the learned potential PET-MAD (on structures that it relaxed and DFT didn't) predicts that rhombohedral perovskite lanthanum cobaltate (ion: H, by: interstitial) has a H interstitial migration barrier (MLIP) of 0.27 eV and a MLIP hydrogen interstitial migration energy for three-dimensional diffusion of 0.36 eV.